crystal, space group, case, method, distance between the Ge-Ge neighbours that the load stretches most (at 12.5% tensile strain) [Å], distance between the Ge-Ge neighbours that the load stretches most (at 15% tensile strain) [Å], distance between the Ge-Ge neighbours that the load stretches most (at 16.5% tensile strain) [Å], distance between the Ge-Ge neighbours that the load stretches most (at 17.5% tensile strain) [Å], distance between the Ge-Ge neighbours that the load stretches most (at 18.8% tensile strain) [Å], distance between the Ge-Ge neighbours that the load stretches most (at 20% tensile strain) [Å]
Ge, #227, "periodically ordered alloy containing 1 Pb_Ge per 16 Ge lattice sites, neutral Ge15Pb cell of symmetry F-43m, in tension along [111], other stresses relaxed", r2SCAN, 2.798, 2.889, 2.959, 3.015, 3.076, 3.175